Calculated properties

At the r2SCAN+D3(BJ) level, Al substituting for Sn in Ba3Rh4Sn4 in I-42m (1 in 12) shows a substitution energy of 0.41 eV. According to MS2, a neutral Cd vacancy in OsCd2C6N6 in P-31m (30-atom cell) has a net spin moment of the cell of 2 μB and a largest spin moment on one atom of 0.554 μB. At the r2SCAN level, a (100)-oriented film of Rh5Ta4 (approx. thickness: 8 Å, orientation: {110} (parent cubic basis), substitution: Cu for outermost Rh) shows a work function of 4.29 eV. According to PET-OMAD-S (machine-learned potential), a neutral Rh vacancy (VRh) in Zn3RhCa2 in R-3m (24-atom cell, chemical potentials of the pure elements) has a formation energy of 2.03 eV. At the PET-OMat-S (machine-learned potential) level, the (001) surface of rock-salt YSb in Fm-3m (15.3 Å film) shows a surface energy of 0.52 J/m2. According to HSE06, P substituting for N (PN) in TaN in I41md (substituted fraction x = 1/18) (remark: doubtful: the k-points may have missed a band edge, or a crossing of bands) has a calculated widest gap near the Fermi level of 0.723 eV and a calculated gap between filled and empty levels of 0.723 eV. Experiment gives undoped TaN (ε, hexagonal B35) a band gap of 0 eV (a metal, no gap). At the PBE0 level, rock-salt YN shows a calculated widest gap near the Fermi level of 1.764 eV and a calculated gap between filled and empty levels of 1.764 eV. Experiment gives YN (Fm-3m) a band gap of 1.5 eV. According to r2SCAN+SOC, a (100)-oriented Ruddlesden–Popper TiPrNaO4 surface (3.7 Å thin film) has an electron affinity of 2.23 eV. According to HSE06, a neutral In-on-Ag antisite (site 3 of 10) in Ag10In3SnSb2 in Pm (32-atom cell) has a density of states within about 0.4 eV of the Fermi level of 0.266 states/eV per atom. At the PBEsol level, Bi2NiCoZr2 in P-4m2 (remark: doubtful) shows an energy of mixing from ZrNiBi and ZrCoBi in the F-43m structure of -0.846 meV/atom. At the r2SCAN0 level, YSc3Al2N6 in P-3m1 shows a calculated widest gap near the Fermi level of 2.329 eV and a calculated gap between filled and empty levels of 2.329 eV. At the LDA level, a (010)-oriented Al2Ru surface in Fddd (10.0 Å thin film) shows a work function of 4.96 eV. At the r2SCAN level, the (11-20) surface of Rb4SeTe in R-3m (5.8 Å film) shows a surface energy of 0.20 J/m2. According to r2SCAN+D4, Ba substituting for Rb (BaRb) (7-fold site) in LiRb2AsO4 in P21 (substituted fraction x = 1/8) has a net spin moment of the cell of 1 μB and a largest spin moment on one atom of 0.238 μB. According to HSE06, Heusler ZrNi2Ga in Fm-3m has a calculated band gap of 0.00 eV. Measurements on it find a band gap of 0 eV (L2_1 Heusler, a metal, no gap). According to MACE-MPA-0 (machine-learned potential), Bi8S9O3 in P1 has a volume of 25.6 Å³/atom. At the PBEsol level, a (110)-oriented Zr5C2N3 surface in I4/mmm (6.9 Å thin film) shows a work function of 2.87 eV. At the r2SCAN0 level, Bi substituting for Ca (BiCa) in K2NiF4-type Ca2SiO4 in I4/mmm (substituted fraction x = 1/18) (remark: doubtful: the cell isn't fully relaxed) shows a calculated widest gap near the Fermi level of 4.891 eV, a calculated gap between filled and empty levels of 0.000 eV, a net spin moment of the cell of 1 μB and a largest spin moment on one atom of 0.175 μB. At the HSE06 level, K2CN2 in C2/m shows a calculated widest gap near the Fermi level of 4.459 eV and a calculated gap between filled and empty levels of 4.459 eV. At the r2SCAN level, the (001) surface of BaAs2P in C2/m (9.0 Å film) shows an ionization potential of 2.34 eV. At the HSE12s level, CrCoO4 in Cmcm shows a calculated band gap of 3.18 eV. At the HISS level, InY8Se4 in I4/m shows a calculated band gap of 0.00 eV. At the GAM level, the (100) surface of Ni4ZnAl in C2/m (11.5 Å film) shows a work function of 4.32 eV. According to r2SCAN, a neutral O interstitial in Li14P2N6O3 in P-3 (25-atom cell) has a largest shift of a host atom of 0.607 Å.